First-principles data

- La$_{2}$GaTe [Cmcm]: PBEsol volume 30.1 Å^3/atom
- AlNbO$_{4}$ [I4$_{1}$md], strained +1.5% in shear between [001] and [100]: AM05 E(ε) − E(0) 0.777 meV atom⁻¹, shear stress 1.652 GPa
- InGaSe2 [C2/c], on the lattice of InGaS2: PBEsol ⟨d$_{NN}$⟩ 2.561 Å, mean bond length between the Se site and its 2 nearest neighbours 2.418 Å
- Sr$_{3}$Fe$_{2}$O$_{5}$ [Immm], under 2 GPa: vdW-DF-C09 magnetic moment per atom 0.59 Bohr magnetons per atom
- ScZr$_{4}$ [I4/m]: PET-OMat-S (machine-learned potential) single-crystal elastic constant C44 36.16 GPa, Poisson's ratio (Hill) 0.326, longitudinal acoustic velocity (polycrystalline average) 4.437 km s⁻¹, v$_{t}$ (polycrystal) 2.254 km s⁻¹, Debye temperature Θ$_{D}$ from the average sound velocity 263.7 K
- NaGaH$_{4}$ [F-43m]: PBEsol+D3(BJ) (remark: doubtful) CBM effective mass 0.40 m_e
- In$_{2}$S$_{2}$Se [Cc]: r2SCAN ⟨d$_{NN}$⟩ 2.466 Å, lattice parameter a 12.07 Å, cell length b 7.090 Å, lattice parameter c 7.732 Å, β (conventional cell) 121.5 °, mean bond length between the In site and its 4 nearest neighbours 2.532 Å
- ZrCuSn [P6$_{3}$mc], ε$_{biax}$ = +1.5% in the (0001) plane, all other strains zero: SCAN computed energy gap 0.00 eV
- SnGe3Si6 [I-4m2]: LDA (remark: doubtful: the gap is so narrow that the bands may be inverted) CBM effective mass 0.26 m_e
- MgHg$_{3}$S$_{4}$ [P-4m2]: PBEsol volume 24.7 Å^3/atom
- Mg5Cu [P-62m]: LAK volume 19.8 Å^3/atom
- ordered GeS0.5Se0.5Te [#5]: HSE06 computed lowest direct band-gap energy E$_{dir}$ 1.221 eV